* CaTa2O6 (Pmc2_1, orthorhombic), H_i defect: derived from HSE06, and from the study of a defect (r²SCAN, against HSE06's band edges) H⁺ formation energy at the hydrogen donor level 1.73 eV
* Pd5B2 (P-3m1), (10-11) surface: r2SCAN specific surface energy 1.45 J m-2
* K3TeI (R3c, rhombohedral): r²SCAN+rVV10 net magnetization 0.00 μB/atom
* Ag2Ta4O11 (R-3c): r²SCAN+rVV10 crystallographic density Dx 9.08 g cm⁻³, energy relative to competing phases -4 meV/atom, E_coh per atom 6.82 eV per atom
* La2O2(CO3) (C2/c, monoclinic): r²SCAN+D4 volume 14.3 Å3/atom
* Cu2GeO3 (P6_3/mmc, hexagonal), (10-10) slab: r2SCAN specific surface energy 0.17 J m-2
* Zn2OH(OH) (Cmc21): r2SCAN enthalpy of formation -1.02 eV per atom
* Pt8Cu (I4/mmm, tetragonal), (301) slab: r2SCAN specific surface energy 1.69 J m-2
* LiTa3O3 (Pm-3m), (111) surface: r2SCAN specific surface energy 1.01 J m-2
* Mg3W4Se8Br6 (P312, trigonal): G0W0 from r²SCAN (with r²SCAN's spin-orbit coupling added) calculated spin-orbit-corrected G0W0 minimum direct gap 1.85 eV, calculated difference between the direct and fundamental band gaps (G0W0+SOC) 0.00 eV
* Rb2ZnBe2Te4 (Ibam): HSE06 calculated band gap 2.75 eV
* Pa2GeO6 (P-1, triclinic): r²SCAN+rVV10 enthalpy of formation -3.24 eV per atom